Simulation summary

Formula; Space group; Case; Method; Calculated minimum direct band gap [eV]
ZnGa(CN2)N; P63mc; -; r2SCAN+rVV10; 1.58
orthorhombic Ba3O2(O2); Pnnm; -; r2SCAN meta-GGA; 3.04
monoclinic CuAl3O6; P2/m; -; r2SCAN meta-GGA; 0.86
monoclinic CaCuP4O12; C2/c; -; HSE06 hybrid DFT; 4.15
tetragonal Zn3Fe2GeS8; P-42_1c; -; HSE06 hybrid DFT; 2.35
monoclinic PdHf2O5; P2_1/c; -; r2SCAN meta-GGA; 1.32
trigonal Si2O3I2; P321; -; HSE06 hybrid DFT; 5.15
monoclinic CaMnHf2Se6; C2/m; -; r2SCAN meta-GGA; 1.41
tetragonal Li2HgTe2; I-42d; -; r2SCAN+rVV10; 1.51
orthorhombic BeCN2; Pca2_1; -; HSE06 hybrid DFT; 3.05
PtGa2S4; C2/m; no spin; r2SCAN+rVV10; 1.21
triclinic Au3HSe2O8; P-1; -; HSE06 hybrid DFT; 2.24
triclinic La3GdRuI5; P1; -; HSE06 hybrid DFT; 0.41
orthorhombic Sn2TcO6; Pbcn; -; HSE06 hybrid DFT; 2.90
monoclinic K2NaCr3H12; C2/c; -; HSE06 hybrid DFT; 3.23
TlAsO3; R-3; -; HSE06 hybrid DFT; 3.82